| Crystal | Space group | System | Method | Remark | Result |
|---|---|---|---|---|---|
| La$_4$PtPd$_3$ | Pmm2 | neutral point defect Va$_{La}$ (next to 3 Pd and 4 Pt), 32-atom supercell, elemental reference states | r²SCAN+D3(BJ)-ATM+SOC | doubtful: it includes the strain energy of another functional's geometry | formation energy E$_f$ 3.2 eV |
| Sn2PtSe6 | C2/m | - | rev-vdW-DF2 | - | atomic volume 24 Å3/atom |